Calculated properties

1. trigonal NbTi5CN5 (space group P3m1): optB88-vdW DOS within ~0.4 eV of EF 0.386 states/eV per atom
2. SnSi6C2Ge5 (space group P1), P substituting for Ge (site 1 of 5), 1 in 10: DFT-HSE06 DOS within ~0.4 eV of EF 0.109 states/eV per atom
3. tetragonal copper(II) aluminate (space group I41/amd), Cd_{Cu} defect, substitution level 1/4: DFT-r2SCAN (remark: doubtful: the cells may differ in a second way, such as a distortion that only some of them made, so their differences needn't come from the stated change) DOS within ~0.4 eV of EF 0.124 states/eV per atom
4. orthorhombic In3Hf5 (space group Cmmm): r2SCAN+SOC DOS within ~0.4 eV of EF 0.758 states/eV per atom
5. tetragonal Mo2NbTa (space group P4/mmm), W_{Mo} defect, x_W = 12.5%: DFT-r2SCAN DOS within ~0.4 eV of EF 0.728 states/eV per atom
6. tetragonal GaCuSrSi2 (space group I-4m2), neutral Cu_{Si} defect, supercell size: 25 atoms: r2SCAN-L DOS within ~0.4 eV of EF 0.244 states/eV per atom
7. tetragonal NbFeLaBaO6 (space group I-4), N_{O} defect (6-fold site), substitution level 1/24: DFT-r2SCAN DOS within ~0.4 eV of EF 0.144 states/eV per atom, spin polarisation of the electronic states near the Fermi level -100 %, total spin magnetic moment of the cell 17 Bohr magnetons, maximum site-projected spin moment 3.745 Bohr magnetons
8. LaCu3Ge2 (space group P63/mmc): DFT-r2SCAN DOS within ~0.4 eV of EF 0.376 states/eV per atom
9. monoclinic RhIr3Si4 (space group Pm), In_{Si} defect (site 3 of 4), substitution level 1/16: DFT-PBEsol DOS within ~0.4 eV of EF 0.359 states/eV per atom
10. Sc2HfPt9 (space group P4/mmm), neutral Sc vacancy, 24-atom cell: DFT (LDA) DOS within ~0.4 eV of EF 0.705 states/eV per atom
11. tetragonal SnGa3Pt4Sr2 (space group P-4m2), Pb_{Sn} defect, substitution level 1/4: r2SCAN+SOC DOS within ~0.4 eV of EF 0.469 states/eV per atom
12. Pt2AgSn4 (space group R-3m), neutral O interstitial, 28-atom cell: DFT-PBEsol DOS within ~0.4 eV of EF 0.325 states/eV per atom
13. La3Pd2Ag (space group R-3c), neutral La-on-Ag antisite, 24-atom cell: DFT-PBEsol DOS within ~0.4 eV of EF 0.957 states/eV per atom
14. triclinic AuSb2S2 (space group P-1): DFT-HSE06 DOS within ~0.4 eV of EF 0.178 states/eV per atom
15. MAX-phase niobium gallium carbide, Cl_{C} defect, substitution level 1/8: DFT-HSE06 DOS within ~0.4 eV of EF 0.359 states/eV per atom
16. tetragonal Al3Ga4CuLa2 (space group P-4m2), neutral V_{Al} defect (5-fold site), supercell size: 30 atoms: DFT-PBEsol (remark: doubtful: the average over energy may be far from the value at the Fermi level itself, and can even change the other way) DOS within ~0.4 eV of EF 0.307 states/eV per atom